Crystal, Space group, System, Method, Remark, Result
Si3N4 on the polar faces of Al0.25Ga0.75N, -, N atom (bonded to 1 H at 1.02 Å and 2 Si at 1.69 to 1.80 Å; 5.2 Å into the amorphous Si3N4 from the interface at the metal face (0001) of Al0.25Ga0.75N) in a stack, PBEsol ΔSCF on HSE06 geometries, atoms' shifts narrowly missed their lab check; one small model of the interface; includes this model's interface dipole, "N 1s core-electron binding energy shift (ΔCEBE), with the Al0.25Ga0.75N interior average set to zero 0.19 eV; initial-state N 1s CLS (vs. Al0.25Ga0.75N interior average) -0.60 eV; core-hole screening contribution to the N 1s shift with respect to the average line in the interior of the Al0.25Ga0.75N 0.79 eV"
AlH3(N(CH3)3)(ads) → AlH3(ads) + N(CH3)3(ads) on IrAl(110) (Al/Ir-terminated), -, -, harmonic transition-state theory on r²SCAN+rVV10//rev-vdW-DF2, the same calculation in rev-vdW-DF2 missed its lab check on barriers; it probably has a faster way to split, log10 of the forward rate constant in s⁻¹ at 200 °C 3.4; log10 of the forward rate constant in s⁻¹ at 300 °C 5.2; log10 of the forward rate constant in s⁻¹ at 400 °C 6.5; log10 of the reactive sticking probability at 300 °C 0.0
gas-phase abstraction Ru(CH2CHCHCH2)(PhEt) + Cl → Ru(cyclo[C(CHCH3)CHCHCHCHCH])(CH2CHCHCH2) + HCl, -, PhEt: ethylbenzene, transition-state theory with Eckart tunneling on PW6B95-D3(BJ)//ωB97X-D3(BJ), "not checked against measurements; in ωB97M-V at 300 °C it's limited by collisions, so only an upper bound; overstated, as the saddle lies below the reactants; the pair may be trapped as a complex", log₁₀ of the rate coefficient in cm³ molecule⁻¹ s⁻¹ at 100 °C in the high-pressure limit -9.4; log₁₀ of the rate coefficient in cm³ molecule⁻¹ s⁻¹ at 200 °C in the high-pressure limit -9.4; log₁₀ of the rate coefficient in cm³ molecule⁻¹ s⁻¹ at 300 °C in the high-pressure limit -9.3; log₁₀ of the rate coefficient in cm³ molecule⁻¹ s⁻¹ at 400 °C in the high-pressure limit -9.3
Al2O3, -, "recoiling O atom, corundum structure, bonded to 4 Al, 190-atom cell at 0 K, kicked about 3° off the line of one of its bonds, away from that neighbour, 45° from pointing at a bonded neighbour, 60° from the c axis, on a line that passes 1.0 Å from the O atom 4.5 Å ahead", r²SCAN molecular dynamics, this method missed its lab check in oxides; from the kinematics of one head-on collision with a free atom, E_min of Xe ions to transfer Ed (any surviving defect) 88.3 eV; threshold electron energy for any lasting knock-on damage 207 keV
interstitial H near the interface of Al2O3 on Si(001), -, "0.2 Å into the Si from interface 2, the lower (001) face of Si against Al2O3, bonded to 1 O at charge +1, bonded to 1 Si at charge -1, Fermi level at the VBM of Si, against H2 molecules", r2SCAN, one site in one model; not converged with the cell's size; its depth differs with its charge; not checked against measurements, "formation energy, charge state +1 0.56 eV"
single N-for-O substitution in an amorphous oxide with cation composition In:Ga:Zn = 3:2:1, -, "at an O site originally bonded to Ga at 2.00 Å, In at 2.15 Å, In at 2.17 Å, In at 2.23 Å", HSE06, "a learned potential made the glass; not checked against measurements, and a related check on crystals missed; one site in one model", reaction energy ΔE for V_O (charge 0) + ½N2 → filled site (charge -1) with EF at the conduction band minimum (negative if favourable) 0.64 eV; reaction energy ΔE for V_O (charge +2) + ½N2 → filled site (charge -1) with EF at the conduction band minimum (negative if favourable) 1.29 eV
gas-phase dissociative electron attachment e⁻ + SiCl3(Me-amd) → SiCl3⁻ + Me-amd, -, "Me-amd: N,N'-dimethylacetamidinato", ωB97M-V//ωB97X-D3(BJ), not checked against measurements, minimum energy thermochemically required for the reaction at 0 K 1.38 eV
"Cl2 on mono-F-terminated Si(100)-(2×1), both dimer atoms carrying one F each", -, "coverage 0.85 per nm², reacted: split into 2 × Cl (on Si), 1 Cl-Cl bond opened", rev-vdW-DF2//r²SCAN+rVV10, not checked against measurements; other products may be lower, reactive adsorption energy from the gas (negative if exothermic) -3.49 eV
bare W(110), -, "N atom (in C6H17N3Si; bonded to 2 C and Si, and to W of the surface; N-C 1.47 Å, N-Si 1.92 Å, N-surface W 2.20 Å) of reacted SiH(NMe2)3 (split into C6H18N3Si (on W) and H (on W)), coverage 0.88 per nm²", RPBE ΔSCF on r²SCAN+rVV10 geometries, "its lab check passed, but had no case like this; other products may be lower", N 1s XPS peak position on a Fermi-referenced binding-energy scale calibrated with one measured line 399.07 eV
elementary step TaF2(ads) + H(ads) → TaF(ads) + HF(ads) on the Al-terminated (110) surface of Al3Ta, -, -, optB88-vdW//rev-vdW-DF2, "the same calculation in rev-vdW-DF2 missed its lab check; the saddle is only one stage's, and another may be higher; DFT didn't follow the whole path", activation barrier from reactants adsorbed at infinite separation 1.93 eV
unsupported single-layer h-BN containing one B monovacancy (V_B) with a single O atom on it, -, at the transition state for passing through, r²SCAN+rVV10, a lower path may be missing, "highest harmonic wavenumber of the guest with the sheet frozen 770 1/cm; guest harmonic frequency ω (mode 2 in descending order, sheet held rigid) 765 1/cm; harmonic wavenumber of the guest with the sheet held still (3rd highest mode, negative if imaginary) -229 cm-1"
CH3CHCHCH2* → CH2CHCHCH2* + H* on Ir(211), -, -, optB88-vdW//rev-vdW-DF2, the same calculation in rev-vdW-DF2 missed its lab check, activation energy from the adsorbed reactant 0.45 eV
gas-phase reaction TeMe(OMe) → TeMe + OMe, -, -, a collision-limit estimate on ωB97M(2)//PBE0-D3(BJ), not checked against measurements; spin-orbit coupling is treated only roughly, log10 of an upper bound on the high-pressure rate constant in s⁻¹ at 200 °C -6.1; log10 of an upper bound on the high-pressure rate constant in s⁻¹ at 300 °C -1.9; log10 of an upper bound on the high-pressure rate constant in s⁻¹ at 400 °C 1.0
reaction Ti(N(CH3)2)(Cp)* → Ti(Cp)* + N(CH3)2* on N/Ti-terminated TiN(100), -, -, optB88-vdW//rev-vdW-DF2, this method puts whole depositions too far uphill, reaction energy with each species adsorbed separately 1.55 eV
"P21/c Hf0.5Zr0.5O2 with 6.25% of the cations replaced by Gd, charge-balanced by O vacancies at 1.56% site concentration", -, "clamped to the polar phase's (111) plane at +2% biaxial strain, in its own lowest orientation, one quasi-random Hf15Zr15Gd2O63 cell", r²SCAN+rVV10, not checked against measurements, total energy relative to the ferroelectric orthorhombic (Pca2_1) film 3.4 meV per formula unit
β-Si3N4(0001) functionalized with NH2 at 6.0/nm² and NH at 6.0/nm², -, "band of the antisymmetric N-H stretch of NH2 bonded to Si (one mode per cell) at the reacting site before the step N-HfCl3* + NH3 → N-HfCl2(NH2)* + HCl (earlier: HfCl4 binds at N-H and loses Cl as HCl), 1.5 nm² cell", PBEsol, not checked against measurements, per-cell infrared absorption intensity for light polarized normal to the surface 2.6 km/mol
reaction 3 Ir(Me-amd)(CO)2(g) + 5 SiH4(g) → Ir3Si5(s) + 3 CH3CHNCH3(g) + 3 HCN(g) + 6 CO(g) + 23/2 H2(g), -, "Me-amd: N,N'-dimethylacetamidinate", ωB97M-V with measured sublimation enthalpies and rev-vdW-DF2's formation energy of the solid, this method missed its lab check, "change in enthalpy on reaction, ΔH, at 298 K 0.35 eV"
unsupported 2-cation-layer ZrO2 (111) slab cleaved from the monoclinic P21/c phase, -, "in-plane lattice relaxed, with areas as cut, bare", PBEsol on r²SCAN+rVV10 geometries, "not checked against measurements; the film left that phase as it relaxed, and what it became depends on the search", slab energy in excess of the bulk crystal divided by the total area of both surfaces 0.821 J/m2; energy difference E − Em (m: bulk monoclinic P21/c phase) 633.0 meV per cation; absolute difference in E_vac between the top and bottom surfaces 0.00 eV
the first transition state in the aqueous cleavage of the Si-O bond of SiF3-OGe(OH)3 (a cluster model of SiGe's oxide) by water, -, "3 further explicit waters, in pure water, associative path; at this point: Si-O forms", B3LYP-D4/C-PCM, -, Si–O(leaving group) distance 1.600 Å; abs(ν_imag) 154 1/cm; interatomic distance r(Si-O) for the developing bond 2.259 Å; attack angle relative to the bond to the leaving group 83 degrees
Zr, P63/mmc, Al on Zr's site, optB86b-vdW on r²SCAN geometries, not checked against measurements, heat of solution of Al from bulk aluminum -0.85 eV
SiF adlayer on the Si-terminated TiSi(210) surface (b < c < a), -, 0.97 nm² cell, RPBE//rev-vdW-DF2, not checked against measurements, "average formation energy per adsorbate at a coverage of 1.0 nm⁻², relative to gas-phase HF, SiH4 and H2 -0.51 eV; average formation energy per adsorbate at a coverage of 6.2 nm⁻², relative to gas-phase HF, SiH4 and H2 -1.07 eV; average formation energy per adsorbate at a coverage of 8.2 nm⁻², relative to gas-phase HF, SiH4 and H2 -1.00 eV; average formation energy per adsorbate at a coverage of 10.3 nm⁻², relative to gas-phase HF, SiH4 and H2 -0.93 eV; average formation energy per adsorbate at a coverage of 12.3 nm⁻², relative to gas-phase HF, SiH4 and H2 -0.79 eV; average formation energy per adsorbate at a coverage of 13.3 nm⁻², relative to gas-phase HF, SiH4 and H2 -0.66 eV"
P_Co at the coincidence interface of B20 CoSi(001) with O-terminated α-quartz SiO2(0001), -, "substituting for Co 2.1 Å from the interface plane, one solute atom per 1.54 nm², matched at 8:7 surface cells, rotated by 0°, SiO2 strained by 2.9% and 1.8%", r2SCAN, "not checked against measurements; an idealized interface, with no sites tried inside the SiO2; the partner has distorted; the host has moments that may be an artifact; the interface was relaxed in a higher electronic state; the solute relaxes over 1 Å off that site", segregation energy relative to a substitutional site in bulk CoSi (negative = favorable segregation) -4.29 eV
Cl_O in amorphous In-Ga oxide (In:Ga = 2:1), -, "at an O site originally bonded to In at 2.16 Å, In at 2.17 Å, In at 2.25 Å, In at 2.30 Å", HISS, a learned potential made the glass; not checked against measurements; one site in one model; may include the glass's own relaxation, (−1/+1) charge transition level below the CBM -1.00 eV
tetragonal (P42/nmc) HfO2 co-doped with 6.25 at.% Al and 6.25 at.% Nb (cation basis), -, "clamped to the polar phase's (001) plane at 0% biaxial strain, in its own lowest orientation, one quasi-random Hf28Al2Nb2O64 cell", r²SCAN+rVV10, "the tetragonal cell is distorted, and is tetragonal only on average", theoretical density 9.835 g/cc; effective polar-mode frequency 271 1/cm